{"compound": "VGa2Al8", "space_group": "P-1", "system": "Tl_Ga, 1 out of 6", "method": "rev-vdW-DF2", "DOS within ~0.4 eV of E_F [states/eV per atom]": 0.433}
{"compound": "SrZnSi", "space_group": "P-6m2", "method": "optPBE-vdW", "DOS within ~0.4 eV of E_F [states/eV per atom]": 0.360}